Simulation summary

elemental manganese (I4/mmm, No. 139); AM05; near-Fermi-level density of states (DOS, window half-width ≈ 0.4 eV): 1.324 states/eV per atom; maximum local spin moment: 1.553 μ_B [experimental value: Mn (α (A12), I-43m): ordered moment = 0.5 μB (for Mn, 24g2 site)]
Co3NiSi8 (Pm-3m), at 8 GPa; GGA-PBEsol; near-Fermi-level density of states (DOS, window half-width ≈ 0.4 eV): 0.278 states/eV per atom
Mo2WNbS8 (Pmm2, No. 25); TPSS (remark: doubtful); near-Fermi-level density of states (DOS, window half-width ≈ 0.4 eV): 0.235 states/eV per atom
Ti4SSeTe6 (Pm); GGA-PBE; near-Fermi-level density of states (DOS, window half-width ≈ 0.4 eV): 0.621 states/eV per atom
IrRu (R-3m), on the lattice of IrCo; GGA-PBE; near-Fermi-level density of states (DOS, window half-width ≈ 0.4 eV): 0.845 states/eV per atom
Ge5Sn (P2/m, No. 10), (001) biaxial strain, ε = -1.2%; DFT-LDA; near-Fermi-level density of states (DOS, window half-width ≈ 0.4 eV): 0.068 states/eV per atom
CrTiHf2N4 (P2/m, No. 10); GGA-PBEsol; near-Fermi-level density of states (DOS, window half-width ≈ 0.4 eV): 0.427 states/eV per atom; maximum local spin moment: 1.854 μ_B
AlCuAgCo (I-4m2, No. 119), (001) biaxial strain, ε = -1%; GGA-PBE; near-Fermi-level density of states (DOS, window half-width ≈ 0.4 eV): 0.863 states/eV per atom; maximum local spin moment: 1.000 μ_B
HfZr2N3 (C2/m), -3% uniaxial strain along [001]; r²SCAN; near-Fermi-level density of states (DOS, window half-width ≈ 0.4 eV): 0.304 states/eV per atom; E(ε) − E(0): 12.71 meV per atom; uniaxial stress (+ tensile, − compressive): -11.39 GPa
NbTa2Ti3C6 (P3m1, No. 156); DFT-LDA; near-Fermi-level density of states (DOS, window half-width ≈ 0.4 eV): 0.293 states/eV per atom
CuNiPtMo9 (P4mm, No. 99); r²SCAN; near-Fermi-level density of states (DOS, window half-width ≈ 0.4 eV): 0.725 states/eV per atom
dicopper tin trisulfide (Cm, No. 8), -2% [100] uniaxial strain; GGA-PBEsol; near-Fermi-level density of states (DOS, window half-width ≈ 0.4 eV): 0.353 states/eV per atom; E(ε) − E(0): 1.434 meV per atom; uniaxial stress (+ tensile, − compressive): -1.138 GPa
SnVTe4 (P2/m, No. 10), +0.75% [100]/[010] shear strain; DFT-LDA; near-Fermi-level density of states (DOS, window half-width ≈ 0.4 eV): 0.807 states/eV per atom; maximum local spin moment: 0.000 μ_B
La2RuAl8 (P4/mmm); GGA-PBEsol; near-Fermi-level density of states (DOS, window half-width ≈ 0.4 eV): 0.374 states/eV per atom
CoY2SrO5 (Immm, No. 71), ferromagnetic order; revPBE; near-Fermi-level density of states (DOS, window half-width ≈ 0.4 eV): 0.173 states/eV per atom; spin polarization near EF: -45.13 %; maximum local spin moment: 1.741 μ_B
W2VNb (Cm, No. 8); WC; near-Fermi-level density of states (DOS, window half-width ≈ 0.4 eV): 0.787 states/eV per atom
TiNb3O8 (C222, No. 21); r²SCAN; near-Fermi-level density of states (DOS, window half-width ≈ 0.4 eV): 0.359 states/eV per atom
Ti2Nb3Si3 (P63/mcm, No. 193); DFT-LDA; near-Fermi-level density of states (DOS, window half-width ≈ 0.4 eV): 0.895 states/eV per atom
PtZrS2Se2 (P-3m1, No. 164), +6.75% [1-100]/[11-20] shear strain; PBE+D3(BJ); near-Fermi-level density of states (DOS, window half-width ≈ 0.4 eV): 0.161 states/eV per atom; E(ε) − E(0): 16.40 meV per atom; σ_shear: 3.696 GPa
Ir3TiO8 (C2/m, No. 12), +1.2% [010] uniaxial strain; PBEsol+U; near-Fermi-level density of states (DOS, window half-width ≈ 0.4 eV): 0.420 states/eV per atom
ordered VS1.5Se0.5 (P-6m2, No. 187), (0001) biaxial strain, ε = +1.5%; r2SCAN+rVV10; near-Fermi-level density of states (DOS, window half-width ≈ 0.4 eV): 0.276 states/eV per atom; spin polarization near EF: -21.06 %; maximum local spin moment: 1.039 μ_B
ZnSb2 (Pa-3); GGA-PBE; near-Fermi-level density of states (DOS, window half-width ≈ 0.4 eV): 0.540 states/eV per atom
ZrSnGe2Se8 (Pmm2, No. 25), 2 GPa; PBE+D3(BJ); near-Fermi-level density of states (DOS, window half-width ≈ 0.4 eV): 0.452 states/eV per atom
Al3Zr10Sb3 (P-62m, No. 189), (0001) biaxial strain, ε = +2.4%; GGA-PBEsol; near-Fermi-level density of states (DOS, window half-width ≈ 0.4 eV): 0.673 states/eV per atom
ordered Ta0.25Nb0.75Co2 (R3m, No. 160); r²SCAN; near-Fermi-level density of states (DOS, window half-width ≈ 0.4 eV): 1.381 states/eV per atom
NiMn (P4/mmm, No. 123), in the unit cell of MnPd; DFT-LDA; near-Fermi-level density of states (DOS, window half-width ≈ 0.4 eV): 0.892 states/eV per atom; maximum local spin moment: 3.494 μ_B
Ca2Cu6P5 (I4/mmm), -2% biaxial strain in the (001) plane; PBE+D3(BJ); near-Fermi-level density of states (DOS, window half-width ≈ 0.4 eV): 0.223 states/eV per atom
GaB12C2 (R-3m, No. 166), +2.4% [0001] uniaxial strain; PBE+D3(BJ) (remark: doubtful: the average over energy may be far from the value at the Fermi level itself, and can even change the other way); near-Fermi-level density of states (DOS, window half-width ≈ 0.4 eV): 0.128 states/eV per atom
W2Nb2As3P5 (Cm, No. 8), ε = +2% along [010], all other strain components zero; r²SCAN (remark: doubtful: the average over energy may be far from the value at the Fermi level itself, and can even change the other way); near-Fermi-level density of states (DOS, window half-width ≈ 0.4 eV): 0.296 states/eV per atom
Sn8Cu3Au5 (P2/m, No. 10), +1% [001] uniaxial strain; GGA-PBEsol; near-Fermi-level density of states (DOS, window half-width ≈ 0.4 eV): 0.351 states/eV per atom; E(ε) − E(0): 0.859 meV per atom; uniaxial stress (+ tensile, − compressive): 1.354 GPa
W5Te8 (P-3m1, No. 164); GGA-PBEsol; near-Fermi-level density of states (DOS, window half-width ≈ 0.4 eV): 0.728 states/eV per atom
Os4YSb12 (Im-3, No. 204); WC (remark: doubtful); near-Fermi-level density of states (DOS, window half-width ≈ 0.4 eV): 0.338 states/eV per atom